GeSi4C5 (P3m1, no. 156), ε_biax = +0.5% in the (0001) plane by GFN1-xTB (tight binding) -> hole mass (harmonic mean over directions) 0.906 m_e, energy relative to the unstrained cell 0.844 meV/atom, mean in-plane stress, positive in tension 2.340 GPa
Zn4SSe2Te (Pmm2, no. 25), [100] axis strained uniaxially by +2% by GGA-PBE -> hole mass (harmonic mean over directions) 0.251 m_e
WMo3O8 (P-6m2, no. 187) by rev-vdW-DF2 -> hole mass (harmonic mean over directions) 0.564 m_e
Ge2ZrTiO6 (I4mm, no. 107) by mBJ -> hole mass (harmonic mean over directions) 0.706 m_e